[ωB97X-D3(BJ)] gaseous CoCl2(NCMe)⁺, quintet, cation of: (acetonitrile)dichlorocobalt: Hirshfeld charge on the Co atom = 0.57 e, Hirshfeld charge on each Cl atom = 0.01 e, Hirshfeld charge on the acetonitrile ligand = 0.40 e, Hirshfeld spin population on the Co atom = 2.94, Hirshfeld spin population on each Cl atom = 0.49, Hirshfeld spin population on the acetonitrile ligand = 0.09
[RPBE//rev-vdW-DF2] SiBr2Cl2_ads → SiBr2Cl_ads + Cl_ads on silicon-terminated NbSi2(10-12) (remark: not checked against measurements): reaction energy (each species adsorbed separately) = -0.78 eV
[DFT-r2SCAN] O vacancy close to the SiO2/GaN interface for the two polar orientations of GaN, 0.7 Å into the amorphous SiO2 from interface 1, the Ga face, (0001), of GaN against SiO2 (remark: one site in one model; one charge is only metastable; includes a wider rearrangement of the stack; the same calculation in HSE06 missed its lab check): transition level above valence band of GaN (-1/-2) = 3.31 eV
[transition-state theory on optB88-vdW//r2SCAN+rVV10] Si(100)-(2×1):H with one H per dimer atom, reaction Ge2H6 → GeH2(GeH3)* + H* (opening one of the surface's Si-Si bonds), 1.18 nm² cell, gas at 10 Pa (remark: r2SCAN+rVV10 missed its lab check on sticking probabilities): Arrhenius activation energy of the reaction from the adsorbed state (250 °C) = 2.08 eV, log10 of the rate constant of the reaction from the adsorbed state in s⁻¹ (250 °C) = -7.2, log10 of the reverse rate constant in s⁻¹ (250 °C) = -9.0, log10 of the reaction probability per collision (250 °C) = -19.7
[RPBE] regular Si-N bond near the interface of nitrided SiO2 on 4H-SiC(11-20), 0.8 Å into the 4H-SiC from interface 1, total charge 0, reaction: among the atoms of Si-N + H2O, a step that breaks Si-O and O-H and forms Si-O, Si-O and N-H (remark: one path at one site in one model; not checked against measurements): energy of the initial state relative to the neutral site alone and H2O in the gas = 0.81 eV, energy of the final state relative to the neutral site alone and H2O in the gas = 1.44 eV
[DD-PBE0 on r2SCAN geometries] an extra Pb atom in amorphous SiO2, charge +2, Fermi level at mid-gap, mean over cells' lowest sites (remark: not checked against measurements; a learned potential made the glass): solution energy (against a free Pb atom) = -1.39 eV
[PW6B95-D3(BJ)//ωB97X-D3(BJ)] gas-phase reaction Si(CH3)3(OCH3) + cyclo[OSiH2OSiH2OSiH2OSiH2] → Si(CH3)3(OSiH2OSiH2OSiH2OSiH2OCH3), second reactant: a molecular model of a siloxane ring of four Si; surface modeled: silica (remark: not checked against measurements): activation enthalpy at 298 K (from separated reactants, singlet path) = 90.5 kJ/mol
[RPBE//rev-vdW-DF2] the reaction HCOOH* + O* → HCOO* + OH* on Mo(111) (remark: the top lies below the separated reactants or products): activation barrier from the separately adsorbed reactants = -0.12 eV
[HSE06 at r2SCAN's lattice] B1 MgO, H_i–H_i pair, charge 0, C3v symmetry, local vibrational mode: the 3rd highest of 4, mainly a rattling of the whole H2 molecule, 2-fold degenerate (remark: the structure may be metastable in r2SCAN; the structure changed as it relaxed): harmonic wavenumber (78-site cell, one k-point) = 1138 cm-1
[r2SCAN+rVV10] Ag_3 on TiN(111):F, with F in all sites of the next N layer, unreacted with the surface (remark: this method missed its lab check; an idealized termination): energy of the heaped or upright form less the flat-lying form = -0.07 eV
[a collision-limit estimate on ωB97M-V//PBE0-D3(BJ)] gas-phase reaction [Sc(OMe)3]2 → 2 Sc(OMe)3 (remark: not checked against measurements; unsure, as CCSD(T) disagrees): log10 of an upper bound on the high-pressure rate constant in s⁻¹ (200 °C) = -7.4, log10 of an upper bound on the high-pressure rate constant in s⁻¹ (300 °C) = -2.4, log10 of an upper bound on the high-pressure rate constant in s⁻¹ (400 °C) = 1.0
[DFT-r2SCAN] AlIr (space group Pm-3m), free-standing wire, 1.84 nm across and running along [110],, 84 atoms per repeat, as Al42Ir42 (remark: this method missed its lab check on elements' work functions): work function = 4.44 eV